Simulation summary

When Sr4Ge5Si2 (P2/m) is calculated with r2SCAN meta-GGA, the electrons per atom (filled shells, Ge 4s) is 1.6, the band centre from the Fermi level (filled shells, Ge 4s) is -8.36 eV, the electrons per atom (filled shells, Ge 4p) is 3.2, the band centre from the Fermi level (filled shells, Ge 4p) is -2.66 eV, the electrons per atom (filled shells, Si 3p) is 3.2 and the band centre from the Fermi level (filled shells, Si 3p) is -3.67 eV. When ordered Sr0.25Ca0.75Sn3 (P4/mmm) is calculated with r2SCAN meta-GGA, the absorption of a small sphere in water (400 to 700 nm) is 8.9 μm²/μm³ and the absorption of a small sphere in water (700 to 1350 nm) is 1.7 μm²/μm³. We ran HSE06 hybrid DFT on Sm2CuS2O14Te2 (P-1) (remark: 4f moments left out) and found that its sizes of the largest moments within atomic spheres (Cu) is 0.76 μB. When LiCaGe2 (Pnma) is calculated with r2SCAN meta-GGA, the bulk modulus is 46 GPa. When the strontium palladium fluoride SrPdF5 (C2/c) is calculated with r2SCAN meta-GGA, the electron mass (along b) is 1.6 m_e, the electron mass (at 2° from the normal to the bc plane) is 6.7 m_e and the electron mass (at 2° from c) is 12 m_e. We ran r2SCAN meta-GGA on MgZnTe2O6 (C2/c) and found that its density is 5.10 g/cm³. We ran HSE06 hybrid DFT on the silver vanadium fluoride AgVF6 (C2/m) and found that its theoretical least direct gap is 2.17 eV and its theoretical band gap with spin-orbit coupling is 2.11 eV. We ran r2SCAN+rVV10 on the mercury platinum chloride HgPtCl6 (C2/c) and found that its theoretical band gap is 2.02 eV. We ran r2SCAN meta-GGA on Ti3CuZn12 intermetallic (P4/mmm) and found that its bulk modulus is 113 GPa. When CsHSO4 (P21/c) is calculated with r2SCAN meta-GGA, the electrons per atom (filled shells, Cs 5p) is 6.0, the band centre from the valence band top (filled shells, Cs 5p) is -5.48 eV, the electrons per atom (filled shells, H 1s) is 0.4, the band centre from the valence band top (filled shells, H 1s) is -8.17 eV, the electrons per atom (filled shells, S 3p) is 1.3 and the band centre from the valence band top (filled shells, S 3p) is -5.87 eV. When ZrGaAl intermetallic (P-6m2) is calculated with r2SCAN meta-GGA, the nearest neighbours (Ga–Al) is 2.40 Å and the nearest neighbours (Zr–Ga) is 3.00 Å. When the strontium cobalt silicide SrCo3Si2 (P6/mmm) is calculated with r2SCAN meta-GGA, the permittivity at 633 nm (ε1) is -2.5 and the permittivity at 633 nm (ε2) is 13.